Simulation summary

compound & symmetry & system & method & cell volume per atom [A^3/atom] \\
\hline
Hf2Ti2In & Immm & - & GGA-PBEsol & 19.5 \\
Mg6AuGa & I4/mmm, #139 & - & OFR2 & 19.5 \\
Al3NP2 & P6_3mc, #186 & at a pressure of 2.5 GPa & r2SCAN+D4 & 16.3 \\
ScTi2B4 & Immm, #71 & - & PET-OMAD-S (machine-learned potential) & 10.1 \\